Simulation summary

crystal, symmetry, system, functional, remark, surface formation energy [J/m²]
orthorhombic dicobalt phosphide (Co2P), "Pnma, No. 62", "(0 0 1) face, slab thickness = 9.8 Å", PBE, doubtful: it includes the strain energy of another functional's geometry, 1.9